the reaction Ir(CO)2* → Ir(CO)* + CO* on Si-terminated IrSi(011) (axes b < a < c) precovered with 15.3 Si per nm² (supercell area of 1.57 nm²) was studied in rev-vdW-DF2 (remark: the barrier may be too high, as the path starts above the reactants' lowest state; the surface itself rearranges; the layer is metastable), where its length of the breaking Ir-C bond in the transition state equals 2.37 Å, its ν‡ (magnitude of the imaginary frequency, fixed slab) equals 45 cm⁻¹, its Bader charge on the adsorbate in the transition state (net) equals -2.11 e and its ZPE correction to the forward barrier equals -0.03 eV.